Ca3(BO3)2 (R-3c, rhombohedral), F_{O}
functional: r2SCAN with HSE06 band edges
remark: further charges may be stable
full width at half maximum of the emission band at 300 K for hole capture at charge -1: 1.01 eV

DyOF (R-3m), self-trapped electron
functional: DFT (r2SCAN)
remark: the carrier may be free
self-trapping energy: 0.67 eV
Ec − Et: 1.88 eV
lattice distortion energy: 1.21 eV

NH4Sn(SO4)F (P21/c, monoclinic), (1 0 0) facet, terminated by F (out of HSF) over Sn, H, O, NHO2, HS (out of HSF) and H
functional: r2SCAN+rVV10
height of occupied surface states above the valence-band maximum (VBM): 0.28 eV
unoccupied surface-state depth (Ec − Ess): 1.07 eV
mean tensile surface stress (τ11 + τ22)/2: 0.0 N/m

rhombohedral Sb2Te3, (0001) facet, terminated by Te over Sb
functional: r2SCAN+rVV10
work of cleavage: 20.3 meV Å⁻²
mean tensile surface stress (τ11 + τ22)/2: 0.3 N/m